Computed values

| compound | system | theory | result |
|---|---|---|---|
| third intermediate in the aqueous cleavage of the Si-Si bond of SiF3-SiH(SiH3)2 (a cluster model of silicon) by OH⁻ | 3 further explicit waters, etchant at 1 mol/L, associative path; at this point: with the bond broken and a new group on the center | ωB97M-V/SMD//B3LYP-D4 | intrinsic atomic orbital charge on the central Si 2.06 e; intrinsic atomic orbital charge on the leaving Si -0.40 e; Si-O Wiberg bond order (new bond) 1.01 |
| second intermediate in the aqueous oxidation of the Si-Sb bond of SiH2(OH)-SbH2 (a cluster model of antimony-doped silicon) by H2O2 with NH3 | 3 further explicit waters, etchant at 1 mol/L, its parts already together, multistep oxidation; at this point: with the bond broken and a new group on the center | ωB97M-V/SMD//B3LYP-D4 | intrinsic atomic orbital charge on the central Si 1.37 e; intrinsic atomic orbital charge on the leaving Sb -0.59 e |
| second intermediate in the aqueous cleavage of the Si-Si bond of SiH3-SiH3 (a cluster model of silicon) by OH⁻ | 6 further explicit waters, etchant at 1 mol/L, associative path; at this point: with the bond broken and a new group on the center | ωB97M-V/SMD//B3LYP-D4 | intrinsic atomic orbital charge on the central Si 1.01 e; intrinsic atomic orbital charge on the leaving Si -0.23 e; Si-O Wiberg bond order (new bond) 0.75 |
| 3rd TS for Si-Ge cleavage with OH⁻(aq) as the etching species and the SiH2(GeH3)-GeH3 cluster standing in for SiGe | no further explicit waters, etchant at 1 mol/L, associative path; at this point: H transfer | ωB97M-V/SMD//B3LYP-D4 | intrinsic atomic orbital charge on the central Si 0.91 e; intrinsic atomic orbital charge on the leaving Ge -0.05 e |
| the second intermediate in the aqueous cleavage of the Si-Si bond of SiH(OSiH3)2-SiH3 (a cluster model of silicon's native oxide) by NH2O⁻ | 3 further explicit waters, etchant at 1 mol/L, associative path; at this point: with the bond broken and a new group on the center | ωB97M-V/SMD//B3LYP-D4 | intrinsic atomic orbital charge on the central Si 1.69 e; intrinsic atomic orbital charge on the leaving Si -0.30 e |
| third transition structure on the aqueous NH2O⁻ pathway for Si-Si bond breaking in SiH(SiH3)(OH)-SiH3 as a cluster model of silicon | 3 further explicit waters, etchant at 1 mol/L, associative path; at this point: H transfer | ωB97M-V/SMD//B3LYP-D4 | intrinsic atomic orbital charge on the central Si 1.20 e; intrinsic atomic orbital charge on the leaving Si -0.06 e |
| intermediate in the aqueous cleavage of the Si-Si bond of SiH(OH)-Si on an edge of a ten-atom cage cut from silicon and capped with H, as on a (100) face (a cluster model of silicon) by acid hydrolysis with H3O⁺ | 3 further explicit waters, etchant at 1 mol/L, direct path with no adduct; at this point: with the bond broken and a new group on the center | ωB97M-V/SMD//B3LYP-D4 | intrinsic atomic orbital charge on the central Si 1.24 e; intrinsic atomic orbital charge on the leaving Si -0.38 e |